We ran ωB97X-D3(BJ) on gaseous TaFCl⁺ (triplet, cation of: chlorofluorotantalum) and found that its Ta Hirshfeld charge is 1.07 e, its F Hirshfeld charge is -0.12 e, its Cl Hirshfeld charge is 0.05 e, its Hirshfeld spin population on the Ta atom is 1.94, its Hirshfeld spin population on the F atom is 0.02 and its Hirshfeld spin population on the Cl atom is 0.04. We ran DD-r2SCAN on a H interstitial in monoclinic O$_2$Zr in P2$_1$/c (net magnetization 1 μB (q = 0), 0 μB (q = -1), metastable geometry for q = -1) (remark: one charge is never the lowest (negative U)) and found that its configuration coordinate displacement ΔQ for the 0/-1 transition is 1.59 amu^½ Å and its largest single-atom relaxation between charge states 0 and -1 is 0.13 Å. We ran r2SCAN on an O atom (bonded to 3 In and 1 Zn; 3.02 Å from the defect) at an O vacancy (charge +2; the missing O was bonded to 2 In and 2 Ga; nearest metals In at 2.2 Å, In at 2.5 Å, Ga at 2.5 Å, Ga at 2.6 Å and In at 3.0 Å) in amorphous InGaZnO_x (In/Ga/Zn molar ratio 2/1/1) (remark: not checked against measurements; a learned potential made the glass; includes a lasting rearrangement of the glass; without the cell's charged background, about 0.2 eV higher per unit of positive charge; with the core hole its sign may differ) and found that its ΔE$_B$(O 1s, initial state) with respect to the pristine-film O average is 0.02 eV and its O 1s binding energy shift in the initial-state approximation, relative to the same atom without the defect is 0.07 eV. When V_O near the m-HfO$_2$(001)/a-SiO$_2$ interface (2.5 Å into monoclinic HfO$_2$ from interface 1, site bonded to 4 Hf) is calculated with HSE06 (remark: one site in one model; this method missed its lab check), the ε(0/-1) − E$_{VBM}$, a-SiO$_2$ is 5.64 eV, the E$_c$ − E(0/-1), amorphous SiO$_2$ is 1.83 eV, the defect level (-1/-2) measured from the valence band edge of monoclinic HfO$_2$ is 5.50 eV, the (-1/-2) charge transition level below the CBM of monoclinic HfO$_2$ is 0.19 eV, the ε(-1/-2) − E$_{VBM}$, a-SiO$_2$ is 6.05 eV and the E$_c$ − E(-1/-2), amorphous SiO$_2$ is 1.43 eV.